Computed values

| Formula | Space group | Case | Functional | Remark | Result |
|---|---|---|---|---|---|
| hexagonal Mg4Ir2GeSi | P-6m2, No. 187 | (11-20) surface, t_film = 10.5 Å | r2SCAN+SOC | doubtful: it includes the strain energy of another functional's geometry | surface energy 1.39 J/m2 |
| rhombohedral GaAl5PAs5 | R3, No. 146 | V_As⁰ defect (site 2 of 3), 24-atom cell, μ_i = μ_i(pure element) | PBEsol | - | formation energy 3.58 eV |